First-principles data

Cu in Fm-3m, Ru-H pair (Ru on Cu's site and interstitial H), 108-site supercell, 3.20 Å apart, sharing 3 host neighbours, H beside 6 Cu by r2SCAN meta-GGA -> minimum H-Cu distance 1.80 Å